orthorhombic ZrTiMo2Si4 (space group No. 25), uniaxial [001] strain of -1% / GGA-PBEsol / calculated VBM–CBM gap 0.00 eV
cubic Sn2RuTaO6 (space group No. 225) / GGA-PBEsol / ΔH_f -1.62 eV/atom
tetragonal BaSr2Hf3O9 (space group No. 123) / MACE-MPA-0+D3(BJ) (machine-learned potential) / elastic stiffness c44 85.93 GPa / Voigt-Reuss-Hill Poisson ratio ν_VRH 0.249 / v_L (polycrystal) 6.254 km s⁻¹ / polycrystalline shear wave velocity 3.616 km s⁻¹ / Debye temperature from elastic constants 493.6 K
cubic PdTe2 (space group No. 205) / AM05 (remark: doubtful: it includes the strain energy of another functional's geometry) / ΔH_f -0.31 eV/atom; vs measured: PdTe2 (P-3m1): formation enthalpy -75.75 kJ/mol (298.15 K, solution calorimetry)